Simulation summary

| compound | space group | system | functional | remark | result |
|---|---|---|---|---|---|
| BaCuSi | P-6m2 | - | DFT (r2SCAN) | - | N(E) within ~0.2 eV of E$_F$ 0.718 states/eV per atom; average Fermi velocity 3.968 10⁵ m/s; direction-averaged Drude plasma frequency 4.304 eV; basal-plane Drude plasma energy ħω_p 5.187 eV; Drude plasma frequency for light polarized along c 1.327 eV; direction-averaged ρλ 17.13 10⁻¹⁶ Ω m² |
| HfWTi$_2$Si$_4$ | Pmm2 | - | DFT (r2SCAN) | - | D$_{calc}$ 7.603 g/cc; mean NN distance 2.627 Å; unit-cell edge length a 3.087 Å; lattice parameter b 8.148 Å; unit-cell parameter c 4.953 Å; mean distance between the hafnium site and the 12 closest atoms 2.849 Å |
| GaIn$_3$As$_2$PSb | Cm | - | DFT-PBEsol | - | V/N 27.5 Å³ per atom |
| CaScLi$_2$Ga$_2$ | P-3m1 | - | hybrid DFT (HSE06) | - | calculated energy gap 0.00 eV |
| SrPtAl$_2$ | R-3m | - | DFT-PBEsol | - | direction-averaged ρλ 13.50 10⁻¹⁶ Ω m²; product of resistivity and electron mean free path in the ab plane 10.79 10⁻¹⁶ Ω m²; c-axis resistivity scaling figure of merit (ρ$_{0λ}$) 27.23 10⁻¹⁶ Ω m²; VRH Poisson's ratio 0.265; isotropic aggregate V$_P$ 4.290 km s⁻¹; speed of sound (shear waves, polycrystal) 2.426 km s⁻¹ |
| SrMn$_2$Sb$_2$ | P-3m1 | - | MS-B86bl | not the ground state; doubtful: it relaxed to a cell whose proportions differ from the given one's by over 8% | ΔE$_f$ -0.39 eV atom⁻¹ |
| Mg$_2$Si$_2$P$_3$As | C2 | - | DFT (r2SCAN) | - | ΔE$_f$ -0.50 eV atom⁻¹ |
| Sc$_2$In$_3$AlN$_6$ | C2/m | - | vdW-DF-cx | - | calculated energy gap 1.82 eV |
| InMnGaF6 | P312 | +3% biaxial strain in the (0001) plane | AM05 | - | total magnetic moment per atom 0.56 Bohr magnetons per atom |
| Hf$_2$Zr$_4$B$_3$C | C2 | - | DFT (r2SCAN) | - | N(E) within ~0.2 eV of E$_F$ 0.505 states/eV per atom |
| Fe$_5$Ni | P4/mmm | under uniaxial strain of +1.5% in the [001] direction | hybrid DFT (HSE06) | not the ground state | calculated energy gap 0.00 eV |
| SrCaGe | F-43m | at the lattice parameters of SrCaSi | DFT (r2SCAN) | - | mean NN distance 3.208 Å; mean distance between the germanium site and the 8 closest atoms 3.208 Å |